Computed values

Calculations on the (110) surface of Ir4Ni5 in I4/mmm (5.5 Å film) with HSE03 yield a density of states within about 0.2 eV of the Fermi energy of 1.248 states/eV per atom.
Calculations on the (010) facet of Ti4CN3 in P2/c, No. 13 (12.0 Å film) with DFT-PBEsol yield a density of states within about 0.2 eV of the Fermi energy of 0.394 states/eV per atom.
Calculations on the (11-20) facet of La2Au6Al in P-3m1, No. 164 (12.5 Å film) with HSE12 yield a density of states within about 0.2 eV of the Fermi energy of 0.334 states/eV per atom.
Calculations on NiCu4 in I4/m, No. 87 with OFR2 yield a density of states within about 0.2 eV of the Fermi energy of 0.428 states/eV per atom.
With SOGGA, we obtain for the (11-20) surface of CaNbB4 in P6/mmm (9.3 Å film) a density of states within about 0.2 eV of the Fermi energy of 0.387 states/eV per atom.
With v2-sregTM, we obtain for the (001) facet of cobalt diselenide in Fd-3m, No. 227 (4.8 Å film) a density of states within about 0.2 eV of the Fermi energy of 0.748 states/eV per atom.
With mBEEF, we obtain for the (11-20) surface of SrIrZnSn in R3m (8.8 Å film) a density of states within about 0.2 eV of the Fermi energy of 0.408 states/eV per atom.
With DFT-r2SCAN, we obtain for the (10-10) surface of Pd2NiTe6 in P-31m (17.9 Å film) a density of states within about 0.2 eV of the Fermi energy of 0.466 states/eV per atom.
Calculations on the (100) facet of Zr3Al2 in P4_2/mnm, No. 136 (11.4 Å film) with DFT-HSE06 yield a density of states within about 0.2 eV of the Fermi energy of 0.862 states/eV per atom.
Calculations on the (100) facet of TaRuRhGe in I-4m2, No. 119 (6.0 Å film) with BEEF-vdW yield a density of states within about 0.2 eV of the Fermi energy of 0.816 states/eV per atom.
Calculations on the (010) facet of TiMn2Pt3 in Cmmm, No. 65 (5.9 Å film) with DFT (LDA) (remark: not the ground state; doubtful) yield a density of states within about 0.2 eV of the Fermi energy of 0.765 states/eV per atom.
With DFT-r2SCAN, we obtain for a thin film exposing the (001) face of Y2Pt6Al (about 12 Å thick (on the ordered crystal's own axes)) a density of states within about 0.2 eV of the Fermi energy of 0.435 states/eV per atom.
With DFT (LDA), we obtain for a thin film exposing the (11-20) face of SrCu (about 8 Å thick, with Au for the outermost Cu) a density of states within about 0.2 eV of the Fermi energy of 0.547 states/eV per atom.
Calculations on the (100) facet of Pd7Au3 in C2/m, No. 12 (14.0 Å film) with DFT-r2SCAN yield a density of states within about 0.2 eV of the Fermi energy of 1.218 states/eV per atom.
Calculations on the (11-20) facet of SrMgPd4Sn2 in R-3m, No. 166 (6.8 Å film) with HSE12s (remark: doubtful) yield a density of states within about 0.2 eV of the Fermi energy of 0.354 states/eV per atom.
With DFT-PBEsol, we obtain for the (010) surface of Pd2Sn in Pnma (8.7 Å film) a density of states within about 0.2 eV of the Fermi energy of 0.505 states/eV per atom.
With DFT-r2SCAN, we obtain for the (100) facet of Ti2VC3 in I4/mmm, No. 139 (9.0 Å film) a density of states within about 0.2 eV of the Fermi energy of 0.402 states/eV per atom.
With OFR2, we obtain for Ta2CN in P-6m2, No. 187 a density of states within about 0.2 eV of the Fermi energy of 0.525 states/eV per atom.
Calculations on LiYbPb in P-6m2, No. 187 with DFT (LDA) yield a density of states within about 0.2 eV of the Fermi energy of 0.387 states/eV per atom.
With DFT-PBEsol, we obtain for the (100) surface of KCuFCl2 in I4/mcm (7.0 Å film) a density of states within about 0.2 eV of the Fermi energy of 0.190 states/eV per atom.
With vdW-DF-C09, we obtain for the (10-10) facet of Mg3Ir2PtIn3 in P-62m, No. 189 (19.7 Å film) a density of states within about 0.2 eV of the Fermi energy of 0.418 states/eV per atom.
With DFT-PBEsol, we obtain for a thin film exposing the (110) face of Pd2Au8Ag (about 8 Å thick (on the ordered crystal's own axes)) a density of states within about 0.2 eV of the Fermi energy of 0.313 states/eV per atom.
With DFT-PBEsol, we obtain for a thin film exposing the (100) face of PtTe5 (about 10 Å thick, with Se for the outermost Te) a density of states within about 0.2 eV of the Fermi energy of 0.535 states/eV per atom.
Calculations on the (001) facet of Co4Ni5 in I4/mmm, No. 139 (5.2 Å film) with DFT-PBEsol yield a density of states within about 0.2 eV of the Fermi energy of 1.382 states/eV per atom, a spin polarisation of the electronic states near the Fermi level of -72.29 % and a largest local spin magnetic moment μ_spin of 1.912 μB.